Computed values

Q: What does OFR2 give for a Ga-on-Pt substitution (site 2 of 3) in tetragonal AlPt₃ (P4/mbm) (substituted fraction x = 1/24)?
A: The DOS within ~0.4 eV of EF is 0.438 states/eV per atom.

Task: estimate the r²SCAN result for a neutral Te vacancy (site 1 of 2) in Y4SiSbTe2 (P2/m) (32-atom cell).
Answer: DOS within ~0.4 eV of EF 0.318 states/eV per atom

Q: What does PBEsol give for a neutral Zr-site vacancy in Zr₂Be₁₇ (R3̄m) (38-site supercell)?
A: The DOS within ~0.4 eV of EF is 0.181 states/eV per atom.

Task: estimate the HSE12 result for a Ni-on-Co substitution in MnCo₂CSn (P4/mmm) (substituted fraction x = 1/12).
Answer: DOS within ~0.4 eV of EF 0.248 states/eV per atom, spin polarization P close to the Fermi level 8.21 %, net spin magnetization integrated over the cell 32.74 Bohr magnetons and maximum local spin moment 3.131 Bohr magnetons